DFT results

We ran DFT (LDA) on PdNiGeSi (space group Pmn21) (remark: doubtful: it includes the strain energy of another functional's geometry) and found that its E_f is -0.44 eV per atom.
When InSc2BN4 (space group Cm) is calculated with DFT-PBE (remark: doubtful: it includes the strain energy of another functional's geometry), the E_f is -0.75 eV per atom.
When Si3Ge (space group P3m1) is calculated with DFT-PBE, the E_f is 0.03 eV per atom.
We ran DFT-r2SCAN on CdHgTe2 (space group Cm) and found that its E_f is -0.37 eV per atom.